Simulation summary

Within derived from the RPA on formation and cohesion (on PBEsol's orbitals), orthorhombic-I ZrO₂ is found to have a formation energy per O atom by the RPA of -5.44 eV.
NiTiS3 [R-3] was studied in DFT (r2SCAN), where its formation energy equals -1.03 eV per atom.
Within DFT (r2SCAN), Na2CrTe2 [Immm] is found to have a volume of 34.0 Å³ per atom.
chalcopyrite LiInTe2 [I-42d] was studied in r2SCAN+rVV10, where its formation energy equals -0.75 eV per atom.
Sr₂PbCu₂O₅ [Cm] was studied in DFT (r2SCAN), where its volume equals 14.2 Å³ per atom.
Within hybrid DFT (HSE06), Cs2LiPO4 [Cmc21] is found to have a calculated band gap of 6.29 eV.
LaBeBO₄ [P6₃] was studied in DFT (r2SCAN), where its formation energy equals -3.17 eV per atom.
Within DFT (PBE), Pb₆Ge₄Te₅S₅ [R3m] is found to have a formation energy of -0.34 eV per atom.
LiVN₂F₄ [I4̄] was studied in DFT (r2SCAN), where its magnetic moment equals 0.00 μB per atom.
Ba₄Al₁₀Sn₁₃ [I4̄3m] was studied in r2SCAN+rVV10, where its density equals 5.00 g/cm³, its energy above competing phases equals 35 meV/atom, its cohesive energy equals 3.67 eV/atom and its states at Fermi level equals 0.53 per eV per atom.
MgB2O4 [I-4] was studied in r2SCAN+U, where its calculated least direct gap equals 7.80 eV.
HfTaCo₂ [Fm3̄m] was studied in DFT (r2SCAN), where its density equals 13.11 g/cm³, its cohesive energy equals 6.21 eV/atom and its states at Fermi level equals 0.802 per eV per atom.